LAK on r2SCAN geometries run on amorphous In-Ga-Zn oxide (In:Ga:Zn = 1:1:2), In atom (neighbours O at 2.08, 2.09, 2.23 and 2.37 Å; H at 1.73 Å; nearest metal Zn at 2.87 Å; 1.73 Å from the defect) at an O vacancy holding two H (charge 0; as two H on metals; the missing O was bonded to 1 In and 3 Zn; nearest metals Zn at 1.8 Å, In at 2.1 Å, Zn at 2.1 Å, Zn at 2.6 Å and Zn at 3.5 Å) (remark: such values missed their lab check, which had only other elements; a learned potential made the glass) finished: C_Q(¹¹⁵In) = -337 MHz, EFG tensor asymmetry = 0.73
rev-vdW-DF2 run on hydrogen interstitial in the subsurface region of NiSi2(111) (Si-terminated), areal hydrogen concentration 2.0 nm⁻², lowest-energy configuration with the atom in the first 2.58 Å below the surface finished: maximum atomic displacement d_max in the host = 0.41 Å, energy cost of distorting the host lattice = 0.41 eV
ωB97M-V//PBE0-D3(BJ) run on the gas-phase reaction CuH → Cu + H (remark: not checked against measurements) finished: enthalpy of bond dissociation at 298 K = 274.6 kJ mol⁻¹, free energy change ΔG for the reaction at 298 K, 1 bar = 249 kJ mol⁻¹, free energy change ΔG for the reaction at 500 K, 1 bar = 232 kJ mol⁻¹, free energy change ΔG for the reaction at 700 K, 1 bar = 213 kJ mol⁻¹
r2SCAN+rVV10 run on cluster of 6 Ag atoms on Cu(111), most stable flat-lying geometry finished: shortest Ag-Ag distance in the cluster = 2.79 Å, shortest bond length to surface Cu = 2.50 Å, Q_Bader of the cluster = -0.15 e, μ_spin(cluster), Hirshfeld = 0.0 μB, adhesion energy of the cluster to the support, without cluster relaxation energy (positive = attractive) = 8.50 eV
ωB97M-V//ωB97X-D3(BJ) run on gas-phase dissociative ionization e⁻ + TeHPh → TeH + Ph⁺ + 2 e⁻ (remark: not checked against measurements) finished: minimum energy thermochemically required for the reaction at 0 K = 10.72 eV
transition-state theory on r2SCAN+rVV10 run on amorphous SiO2 with 4.1 OH per nm², reaction BuNH2 → C4H10N* + H* (by N-H scission, opening one of the surface's Si-O bonds; BuNH2 = butylamine), 1.45 nm² cell, gas at 10 Pa (remark: this method missed its lab check on sticking probabilities; one patch of a glass that a learned potential made; the product can fall back, so it assumes a further step that takes 1 s; the slab has a lower form; with estimated vibrations) finished: log10 of the site-normalized net reaction rate in s⁻¹ at 150 °C, with competing channels neglected = -8.7, log10 of the site-normalized net reaction rate in s⁻¹ at 250 °C, with competing channels neglected = -9.0, log10 of the site-normalized net reaction rate in s⁻¹ at 350 °C, with competing channels neglected = -9.9, log10 of the site-normalized net reaction rate in s⁻¹ at 450 °C, with competing channels neglected = -10.6
B2GP-PLYP-D3(BJ)//ωB97X-D3(BJ) run on the gas-phase dissociative electron attachment e⁻ + C6HF5 → C6HF4⁻ (SMILES Fc1[c]cc(F)c(F)c1F) + F, parent molecule: pentafluorobenzene (remark: not checked against measurements) finished: minimum energy thermochemically required for the reaction at 0 K = 2.78 eV
RPBE//rev-vdW-DF2 run on HBr adsorbed on the silicon-terminated (021) face of the C49 polymorph of TiSi2 (a axis shortest, b axis longest) (remark: the same calculation in rev-vdW-DF2 missed its lab check; some starts fell apart, so it may be short-lived) finished: energy of adsorption (negative = exothermic) = 0.01 eV